When a Ga atom (bonded to 4 O; 3.13 Å from the defect) at an O vacancy holding two H (charge 0; as two H on metals; the missing O was bonded to 2 Ga and 1 Zn; nearest metals Ga at 1.7 Å, Ga at 1.9 Å, Zn at 2.0 Å, Zn at 3.0 Å and Ga at 3.1 Å) in amorphous GaZnO_x (Ga/Zn = 2/1) is calculated with r²SCAN (remark: such values missed their lab check; a learned potential made the glass; the sign means little, as η is near 1), the ⁷¹Ga quadrupolar coupling constant C_Q is -12.8 MHz and the quadrupolar asymmetry parameter ηQ is 0.92.
We ran LAK on r2SCAN geometries on a Ga atom (bonded to 4 O; to 5 O without the defect; 3.56 Å from the defect) at an O vacancy (charge 0; the missing O was bonded to 1 In and 2 Ga; nearest metals In at 1.4 Å, Ga at 1.5 Å, Ga at 2.5 Å, In at 3.4 Å and Ga at 3.6 Å) in amorphous InGaO_x (In/Ga = 1/5) (remark: such values missed their lab check; a learned potential made the glass; the sign means little, as η is near 1) and found that its ⁷¹Ga quadrupolar coupling constant C_Q is 12.0 MHz.
We ran r²SCAN on a Ga atom (bonded to 4 O; 2.50 Å from the defect) at interstitial H (charge -1; as a hydroxyl; nearest metals Ga at 2.5 Å, Ga at 2.6 Å, In at 2.9 Å, In at 3.1 Å and Ga at 3.3 Å) in amorphous InGaO_x (In/Ga = 1/2) (remark: such values missed their lab check; a learned potential made the glass; it may ionize in a larger cell; metals trap two of the electrons, and in HSE06 such forms are almost never as stable as charge +1) and found that its ⁷¹Ga quadrupolar coupling constant C_Q is 19.6 MHz and its quadrupolar asymmetry parameter ηQ is 0.45.
When a Ga atom (bonded to 6 O at 1.88 to 2.04 Å) in In-Ga-Zn oxide (amorphous, 1:4:1 metal atomic ratio) (defect-free, quenched sample 3) is calculated with r²SCAN (remark: such values missed their lab check; a learned potential made the glass; the sign means little, as η is near 1), the ⁷¹Ga quadrupolar coupling constant C_Q is 10.9 MHz and the quadrupolar asymmetry parameter ηQ is 0.96.
When a Ga atom (bonded to 6 O; 3.54 Å from the defect) at an O vacancy with one H 2.6 Å away (charge -1; as H on metal; the missing O was bonded to 1 In, 1 Ga and 1 Zn; the metals nearest to the vacant site are In at 1.5 Å, Ga at 1.6 Å, Ga at 2.6 Å, Ga at 3.5 Å and Ga at 3.6 Å) in InGaZnO4 in the amorphous phase is calculated with r²SCAN (remark: such values missed their lab check; a learned potential made the glass; the structure isn't a minimum in HSE06; metals trap two of the electrons, and in HSE06 such forms are almost never as stable as charge +1), the ⁷¹Ga quadrupolar coupling constant C_Q is 6.8 MHz and the quadrupolar asymmetry parameter ηQ is 0.55.
When a Ga atom (bonded to 4 O; 3.42 Å from the defect) at an O vacancy (charge 0; the missing O was bonded to 3 Ga; nearest metals Ga at 1.5 Å, Ga at 1.6 Å, Ga at 2.3 Å, Ga at 3.4 Å and Ga at 3.4 Å) in amorphous GaZnO_x (Ga/Zn = 5/1) is calculated with r²SCAN (remark: such values missed their lab check; a learned potential made the glass), the ⁷¹Ga quadrupolar coupling constant C_Q is 16.6 MHz and the quadrupolar asymmetry parameter ηQ is 0.59.
We ran LAK on r2SCAN geometries on a Ga atom (with a share of the trapped electrons; neighbours O at 1.86, 1.92 and 1.96 Å; nearest metal Ga at 2.48 Å; 1.73 Å from the defect) at an O vacancy (charge 0; the missing O was bonded to 3 Ga; nearest metals Ga at 1.4 Å, Ga at 1.7 Å, Ga at 2.4 Å, Zn at 3.4 Å and Zn at 3.7 Å) in amorphous Ga-Zn oxide (Ga:Zn = 1:2) (remark: such values missed their lab check; a learned potential made the glass; includes a lasting rearrangement of the glass; the sign means little, as η is near 1) and found that its ⁷¹Ga quadrupolar coupling constant C_Q is 23.1 MHz and its quadrupolar asymmetry parameter ηQ is 0.96.
When a Ga atom (bonded to 4 O at 1.84 to 1.89 Å) (the higher in coupling of 2 such) in amorphous GaZnO_x (Ga/Zn = 1/1) (defect-free, quenched sample 4) is calculated with r²SCAN (remark: such values missed their lab check; a learned potential made the glass; the sign means little, as η is near 1), the ⁷¹Ga quadrupolar coupling constant C_Q is 16.4 MHz and the quadrupolar asymmetry parameter ηQ is 0.97.
We ran r²SCAN on a Ga atom (bonded to 4 O at 1.83 to 1.89 Å) in Ga2O3 in the amorphous phase (defect-free, quenched sample 5) (remark: such values missed their lab check; a learned potential made the glass; the sign means little, as η is near 1) and found that its ⁷¹Ga quadrupolar coupling constant C_Q is 14.9 MHz and its quadrupolar asymmetry parameter ηQ is 0.90.